When the reaction RuO(Cp)* → RuO* + (Cp)* on Ru(0001) is calculated with optB88-vdW//rev-vdW-DF2 (remark: this method puts whole depositions too far uphill), the ΔE_rxn (species adsorbed separately) is -0.10 eV.
When gaseous Hguan (name: N,N'-diisopropyl-N'',N''-dimethylguanidine) is calculated with ωB97M-V//ωB97X-D3(BJ), the weight of N-centered 2p orbitals in the vertical-ionization hole orbital is 77 %, the weight of C-centered 2p orbitals in the vertical-ionization hole orbital is 10 %, the weight of H-centered 1s orbitals in the vertical-ionization hole orbital is 9 % and the rms radius of the orbital vacated by ionization without geometry relaxation is 1.9 angstrom.
When the reaction Al(CH3CH(CH2)CH3)3Cl* + Ti(CH3)Cl2* → Al(CH3CH(CH2)CH3)2Cl* + Ti(CH3CH(CH2)CH3)(CH3)Cl2* on Al-terminated γ-TiAl(110) is calculated with r²SCAN+rVV10//rev-vdW-DF2 (remark: the same calculation in rev-vdW-DF2 missed its lab check; the energy of spin polarization is rev-vdW-DF2's; the slab's lower magnetic state isn't used), the energy barrier measured from the isolated adsorbed reactants is 0.83 eV.
We ran r²SCAN on r²SCAN+rVV10 geometries on a Zr atom (in Cl2Zr; bonded to 2 Cl, and to 2 O of the surface) of the adsorbed product of the step O-H* + O-ZrCl3* → (O)2ZrCl2* + HCl (earlier: ZrCl4 binds at O-H and loses Cl as HCl) on am-SiO2 with a surface OH concentration of 4.1 per nm² (surface concentration Γ = 0.69 nm⁻²) (remark: one small patch, and a learned potential made the glass; the surface is metastable, as it has a lower form; the product may have lower forms) and found that its ground-state q_Bader(Zr) is 2.51 e, its QTAIM charge of Zr in the presence of the core hole, including the hole's charge is 2.52 e and its change in adsorbate Bader electron population from the ground state to the core-hole state (overestimates electron transfer) is 0.47.